{"compound": "barium osmium bismuth oxide (Ba2OsBiO6)", "space_group": "R-3", "system": "under 6 GPa", "method": "DFT (r2SCAN)", "remark": "not the ground state", "lowest optical-branch frequency at the BZ center (negative for an imaginary mode) [cm^-1]": 42.76}
{"compound": "CaN2Cl2", "space_group": "C2/m", "method": "HSE06+D3", "lowest optical-branch frequency at the BZ center (negative for an imaginary mode) [cm^-1]": 30.31}
{"compound": "sodium bismuth hafnium oxide (NaBiHf2O6)", "space_group": "Imm2", "system": "+2% strain along [001], no Poisson relaxation", "method": "HISS+SOC", "lowest optical-branch frequency at the BZ center (negative for an imaginary mode) [cm^-1]": 52.31}
{"compound": "CdPb3Se2STe", "space_group": "Cm", "method": "DFT (PBEsol)", "lowest optical-branch frequency at the BZ center (negative for an imaginary mode) [cm^-1]": 28.89}
{"compound": "Ru-Al compound RuAl2", "space_group": "I4/mmm", "method": "N12", "lowest optical-branch frequency at the BZ center (negative for an imaginary mode) [cm^-1]": 238.4}
{"compound": "rubidium zinc antimonide (RbZnSb)", "space_group": "P-6m2", "method": "PET-MAD-S 1.6 (machine-learned potential)", "lowest optical-branch frequency at the BZ center (negative for an imaginary mode) [cm^-1]": 67.57}
{"compound": "Al3AsSb2", "space_group": "Imm2", "system": "under 3 GPa", "method": "DFT (PBEsol)", "lowest optical-branch frequency at the BZ center (negative for an imaginary mode) [cm^-1]": 56.31, "lattice thermal conductivity at 300 K, averaged over x, y and z [W/m·K]": 27.97, "directionally averaged lattice thermal conductivity at 300 K without isotope scattering [W/m·K]": 28.43}
{"compound": "indium tin sulfide (InSnS3)", "space_group": "P-31m", "system": "in the InGeS3 lattice", "method": "rVV10", "lowest optical-branch frequency at the BZ center (negative for an imaginary mode) [cm^-1]": 41.79}
{"compound": "strontium gallium aluminum silicide (Sr2Ga3Al4Si)", "space_group": "P-4m2", "method": "DFT (PBEsol)", "lowest optical-branch frequency at the BZ center (negative for an imaginary mode) [cm^-1]": 51.42, "phonon resistivity ρ_ph perpendicular to c at T = 300 K [micro-ohm cm]": 16.34, "phonon contribution to the c-axis resistivity at 300 K [micro-ohm cm]": 125.7, "EPC constant λ": 0.425, "electron mean free path λ (300 K) [nm]": 8.394}
{"compound": "Ge5Si3", "space_group": "Pm", "method": "MACE-MPA-0 (machine-learned potential)", "lowest optical-branch frequency at the BZ center (negative for an imaginary mode) [cm^-1]": 77.70}
{"compound": "mercury zinc selenide (HgZnSe2)", "space_group": "Cm", "system": "under 4 GPa", "method": "Stillinger-Weber (force field)", "lowest optical-branch frequency at the BZ center (negative for an imaginary mode) [cm^-1]": 50.95}
{"compound": "Hf-Ru-Co-Ga compound HfRuCoGa", "space_group": "F-43m", "method": "DFT (PBEsol)", "lowest optical-branch frequency at the BZ center (negative for an imaginary mode) [cm^-1]": 182.2}
{"compound": "Cu-Sc-Sn compound CuScSn", "space_group": "P63mc", "method": "hybrid DFT (HSE06)", "lowest optical-branch frequency at the BZ center (negative for an imaginary mode) [cm^-1]": 98.31}
{"compound": "Hf6N2O", "space_group": "P-31m", "system": "at 2.5 GPa", "method": "DFT (r2SCAN)", "lowest optical-branch frequency at the BZ center (negative for an imaginary mode) [cm^-1]": 102.8}
{"compound": "rubidium calcium chloride (RbCa2Cl5)", "space_group": "Immm", "system": "under 4.5 GPa", "method": "DFT (PBEsol)", "lowest optical-branch frequency at the BZ center (negative for an imaginary mode) [cm^-1]": 75.78, "average electronic part of the relative permittivity": 3.229, "n_avg (long-wavelength limit, mean over directions)": 1.797}
{"compound": "calcium platinum germanide (CaPtGe)", "space_group": "Imm2", "system": "under 3 GPa", "method": "DFT (PBEsol)", "lowest optical-branch frequency at the BZ center (negative for an imaginary mode) [cm^-1]": 80.73}
{"compound": "NbCo2Zn", "space_group": "Fm-3m", "method": "PET-OMat-S (machine-learned potential)", "lowest optical-branch frequency at the BZ center (negative for an imaginary mode) [cm^-1]": 198.4}
{"compound": "Al6PAs2Sb3", "space_group": "P3m1", "system": "+1.5% biaxial strain in the (0001) plane", "method": "DFT (PBEsol)", "lowest optical-branch frequency at the BZ center (negative for an imaginary mode) [cm^-1]": 34.03, "lattice thermal conductivity at 300 K, averaged over x, y and z [W/m·K]": 18.67, "κ_L perpendicular to c at 300 K [W/m·K]": 22.68, "directionally averaged lattice thermal conductivity at 300 K without isotope scattering [W/m·K]": 18.85}
{"compound": "rubidium cobalt fluoride (RbCoF6)", "space_group": "R-3m", "method": "PET-OMat-S (machine-learned potential)", "lowest optical-branch frequency at the BZ center (negative for an imaginary mode) [cm^-1]": -417.5}
{"compound": "Ni-Hf compound NiHf", "space_group": "P21/m", "method": "BEEF-vdW", "lowest optical-branch frequency at the BZ center (negative for an imaginary mode) [cm^-1]": 91.27}
{"compound": "rock salt zirconium carbide", "system": "(110) in-plane biaxial strain of -1.5%", "method": "DFT (LDA)", "lowest optical-branch frequency at the BZ center (negative for an imaginary mode) [cm^-1]": 456.0}
{"compound": "Ca-Mg-Ag compound CaMg2Ag4", "space_group": "I4/mmm", "method": "PET-OMAD-S (machine-learned potential)", "lowest optical-branch frequency at the BZ center (negative for an imaginary mode) [cm^-1]": 64.10}
{"compound": "Al3InAs2Sb2", "space_group": "R3m", "system": "under 6 GPa", "method": "DFT (LDA)", "lowest optical-branch frequency at the BZ center (negative for an imaginary mode) [cm^-1]": 35.79}
{"compound": "L21 GaIr2Mn", "method": "PET-OMat-S (machine-learned potential)", "lowest optical-branch frequency at the BZ center (negative for an imaginary mode) [cm^-1]": 138.1}
{"compound": "calcium bismuth zirconium oxide (CaBi2ZrO6)", "space_group": "R-3", "method": "DFT (PBEsol)", "lowest optical-branch frequency at the BZ center (negative for an imaginary mode) [cm^-1]": 84.16}
{"compound": "TiNb5In2", "space_group": "I4/mmm", "method": "PET-OMAD-S (machine-learned potential)", "lowest optical-branch frequency at the BZ center (negative for an imaginary mode) [cm^-1]": 68.56}
{"compound": "Zr4SiGe", "space_group": "Imma", "method": "DFT (r2SCAN)", "lowest optical-branch frequency at the BZ center (negative for an imaginary mode) [cm^-1]": 82.06}
{"compound": "TaNbCo6", "space_group": "Fm-3m", "method": "PET-OMat-S (machine-learned potential)", "lowest optical-branch frequency at the BZ center (negative for an imaginary mode) [cm^-1]": 91.47}
{"compound": "lutetium indium selenide (LuInSe2)", "space_group": "R3m", "system": "(0001) in-plane biaxial strain of -0.5%", "method": "DFT (r2SCAN)", "lowest optical-branch frequency at the BZ center (negative for an imaginary mode) [cm^-1]": 37.89}
{"compound": "magnesium zinc indium selenide (MgZn2In2Se6)", "space_group": "P1", "system": "(100) in-plane biaxial strain of +1%", "method": "DFT (PBEsol)", "lowest optical-branch frequency at the BZ center (negative for an imaginary mode) [cm^-1]": 43.80}
{"compound": "LiSrSF", "space_group": "P4/nmm", "method": "BEEF-vdW", "lowest optical-branch frequency at the BZ center (negative for an imaginary mode) [cm^-1]": 93.96}
{"compound": "Ti2VBi", "space_group": "P4/mmm", "method": "PET-OMat-S (machine-learned potential)", "lowest optical-branch frequency at the BZ center (negative for an imaginary mode) [cm^-1]": 124.9}